{"formula": "scandium-doped wurtzite GaN (16.7% of cation sites)", "case": "(0001) epitaxial film, +3% biaxial strain, alloy modeled by one Ga40Sc8N48 SQS, polarization reversal of 48 formula units along the lowest path found without constraints", "xc": "r²SCAN+rVV10", "remark": "not checked against measurements", "ferroelectric switching barrier [meV per formula unit]": 85.7}
{"formula": "polar orthorhombic (Pca21) ZrO2 with Mg on 3.12% of the cation sites and compensating vacancies on 1.56% of the O sites", "case": "(001) film at -3% biaxial strain, one quasi-random Zr31MgO63 cell, uniform polarization reversal with oxygen crossing the cation planes, through Pbcm", "xc": "r²SCAN+rVV10", "remark": "not checked against measurements", "ferroelectric switching barrier [meV per formula unit]": 89.1, "ΔE(reversed − initial), same dopant site occupancy [meV per formula unit]": -0.1, "c-axis spontaneous polarization, half the polarization change on switching [μC/cm2]": 63.1}
{"formula": "polar o-phase (Pca21) Hf0.75Zr0.25O2 containing uncompensated O vacancies at a site concentration of 4.69%", "case": "fully relaxed, one Hf24Zr8O61 SQS, uniform switching through the tetragonal P4_2/nmc structure", "xc": "r2SCAN", "remark": "not checked against measurements", "ferroelectric switching barrier [meV per formula unit]": 64.8, "ΔE(reversed − initial), same dopant site occupancy [meV per formula unit]": 5.6, "c-axis spontaneous polarization, half the polarization change on switching [μC/cm2]": 53.1}
{"formula": "lutetium-doped wurtzite AlN (33.3% of cation sites)", "case": "(0001) epitaxial film, -3% biaxial strain, alloy modeled by one Al32Lu16N48 SQS, polarization reversal of 48 formula units along the lowest path found without constraints", "xc": "r²SCAN+rVV10", "remark": "not checked against measurements", "ferroelectric switching barrier [meV per formula unit]": 49.7}
{"formula": "Pca2₁ ZrO2 with 3.12% Mg on cation sites, compensated by vacancies on 1.56% of O sites", "case": "0 GPa, one Zr31MgO63 quasirandom supercell, spatially uniform +P to −P switching, cross-plane oxygen motion through Pbcm", "xc": "LDA", "remark": "not checked against measurements", "ferroelectric switching barrier [meV per formula unit]": 126.6, "ΔE(reversed − initial), same dopant site occupancy [meV per formula unit]": 0.0, "c-axis spontaneous polarization, half the polarization change on switching [μC/cm2]": 65.5}
{"formula": "Pca2₁ HfO2 with 6.25% Al on cation sites, compensated by vacancies on 1.56% of O sites", "case": "(111) film with εxx = εyy = -1% in the film plane, one Hf30Al2O63 SQS supercell, all polar units switched together via the tetragonal phase", "xc": "r2SCAN", "remark": "not checked against measurements; the tetragonal structure is distorted", "ferroelectric switching barrier [meV per formula unit]": 41.0, "ΔE(reversed − initial), same dopant site occupancy [meV per formula unit]": 32.9, "c-axis spontaneous polarization, half the polarization change on switching [μC/cm2]": 42.1}
{"formula": "Ce-alloyed polar Pca2₁ HfO2 with Ce on 6.25% of cation sites", "case": "(111) epitaxial film, +1% biaxial strain, alloy modeled by one Hf30Ce2O64 SQS, polarization reversal of 32 formula units along the lowest path found without constraints", "xc": "r2SCAN", "remark": "not checked against measurements", "ferroelectric switching barrier [meV per formula unit]": 63.8}
{"formula": "polar orthorhombic (Pca21) HfO2 with Al on 3.12% of the cation sites, Sc on 3.12% of the cation sites and compensating vacancies on 1.56% of the O sites", "case": "stress-free, one quasi-random Hf30AlScO63 cell, lowest unconstrained path found for polarization reversal in 32 formula units", "xc": "PBEsol", "remark": "not checked against measurements", "ferroelectric switching barrier [meV per formula unit]": 55.1}
{"formula": "wurtzite-structure Al0.67Sc0.33N with 12.5% cation-site occupancy by germanium and 4.17% charge-compensating metal-site vacancies", "case": "no applied stress, one quasirandom Al24Sc16Ge6N48 supercell, lowest-energy route found for polarity inversion of 48 f.u., path unconstrained", "xc": "HSE06 on r²SCAN+rVV10 geometries", "remark": "not checked against measurements", "ferroelectric switching barrier [meV per formula unit]": 47.4}
{"formula": "polar orthorhombic (Pca21) Hf0.5Zr0.5O2 with Ce on 6.25% of the cation sites", "case": "(111) film at -2% biaxial strain, one quasi-random Hf15Zr15Ce2O64 cell, uniform polarization reversal through the tetragonal structure", "xc": "PBEsol", "remark": "not checked against measurements", "ferroelectric switching barrier [meV per formula unit]": 46.2, "ΔE(reversed − initial), same dopant site occupancy [meV per formula unit]": 8.9, "c-axis spontaneous polarization, half the polarization change on switching [μC/cm2]": 55.4}
{"formula": "polar orthorhombic (Pca21) HfO2 with Sn on 12.5% of the cation sites", "case": "stress-free, one quasi-random Hf28Sn4O64 cell, uniform polarization reversal with the polar and spacer layers swapping roles", "xc": "LDA", "remark": "not checked against measurements", "ferroelectric switching barrier [meV per formula unit]": 88.5, "ΔE(reversed − initial), same dopant site occupancy [meV per formula unit]": 1.1, "c-axis spontaneous polarization, half the polarization change on switching [μC/cm2]": 53.9}
{"formula": "polar orthorhombic (Pca21) HfO2 with Al on 3.12% of the cation sites and F on 1.56% of the anion sites", "case": "stress-free, one quasi-random Hf31AlO63F cell, lowest unconstrained path found for polarization reversal in 32 formula units", "xc": "r2SCAN", "remark": "not checked against measurements", "ferroelectric switching barrier [meV per formula unit]": 69.3}